Computed values

* 2H-WS<sub>2</sub>, N replacing S paired with a W vacancy, 2H phase, experimental lattice parameters, 0 charge state, Cs symmetry: DFT-PBEsol N-S bond distance at the defect site 1.797 Å
* baddeleyite (ZrO<sub>2</sub>), Ge replacing Zr paired with Nb replacing Zr, ground-state configuration in each charge state: DD-r2SCAN (remark: not checked against measurements) P<sub>min</sub> (q = +1, E<sub>F</sub> at VBM), lowest principal value of the elastic dipole tensor P<sub>ij</sub> (P > 0 for expansion) -22.4 eV, intermediate principal value of the elastic dipole tensor (positive = expansive) for charge state +1, Fermi level at the VBM -13.4 eV, most positive principal value of the elastic dipole tensor for charge state +1, Fermi level pinned at the VBM (positive for an expansive defect) -2.5 eV
* CdSe:In (wurtzite, P63mc) with In_Cd on 6.25% of the Cd sublattice, 1.1×10²¹ cm⁻³, neutral dopant repeated periodically, cell clamped at the dopant-free r2SCAN+rVV10 lattice, SO coupling ignored: HSE06 on r2SCAN geometries (remark: not checked against measurements) free-electron count per dopant 1, calculated forbidden energy gap of the dopant-free host 1.565 eV
* the gas-phase dissociative ionization e⁻ + CH2NMe2 → NMe2⁺ (rearranged) + CH2 + 2 e⁻, parent molecule: dimethylaminomethyl radical: r2SCAN-D4//ωB97X-D3(BJ) (remark: not checked against measurements) thermodynamic threshold (T = 0 K) 9.81 eV